| Formula | Space group | Functional | E_f [eV/atom] |
|---|---|---|---|
| orthorhombic Sc2IrCd | #47 | DFT-r2SCAN | -0.73 |
| orthorhombic ScCoGe | #62 | DFT-r2SCAN | -0.69 |
| tetragonal CaNi31 | #139 | DFT-r2SCAN | 0.06 |
| BiCoO(PO4) | P21/c | r2SCAN+U | -1.97 |
| hexagonal ThTiGe3 | #194 | DFT-r2SCAN | -0.69 |
| cubic ZrW2 | #227 | DFT-r2SCAN | -0.14 |
| tetragonal KInAl2Te4 | #97 | DFT-r2SCAN | -0.71 |
| CoTa2O6 | P42/mnm | r2SCAN+U | -2.81 |
| cubic CuSi26C27 | #216 | DFT-r2SCAN | -0.20 |
| hexagonal Dy2Mn12P7 | #174 | r2SCAN+rVV10 | -0.79 |
| Ta2MoIr | P42/mmc | DFT-r2SCAN | -0.38 |
| orthorhombic La6GeSb2 | #38 | r2SCAN+rVV10 | -0.97 |